Computed values

C6Cl6 in P21/c by B3PW91 → computed band gap 5.03 eV
In$_{2}$Si$_{2}$O$_{7}$ (indium disilicate) in P2$_{1}$/m, +1.5% uniaxial strain along [100] by HSE06 → computed band gap 4.14 eV